Compound, Symmetry, Functional, Remark, Maximum zone-center phonon frequency (no LO-TO splitting) [cm⁻¹]
KUO3, Pm-3m, LDA+U, doubtful; without LO-TO splitting, 523
MgCd2HgSe4, P3m1, PET-OMat-S (machine-learned potential), without LO-TO splitting, 273
Mn2FeRh2CoAl2, P-4m2, PET-OMat-S (machine-learned potential), without LO-TO splitting, 340
Ag4HgGe2Te7, Cc, MACE-MPA-0+D3(BJ) (machine-learned potential), without LO-TO splitting, 206
K2TaBr6, Fm-3m, PET-MAD-S 1.6 (machine-learned potential), without LO-TO splitting, 213
Pt2NiCu5, C2/m, PET-OMat-S (machine-learned potential), without LO-TO splitting, 253
MnSiAl2, I4/mmm, DFT (PBEsol), without LO-TO splitting, 409
Ge3ZrO8, P-42m, DFT (PBEsol), without LO-TO splitting, 810